Simulation summary

r2SCAN+D4 gives In2AlGaP2Sb2 [Pm] a volume of 27 Å³ per atom.
DFT-PBEsol predicts that LiSrP [P63/mmc, No. 194] has a volume of 22 Å³ per atom.
TM gives W2CuNi [P4/mmm, No. 123] a volume of 13 Å³ per atom.
MS1 predicts that AlB3P2Sb2 [Cmm2, No. 35] (at 6 GPa) has a volume of 16 Å³ per atom.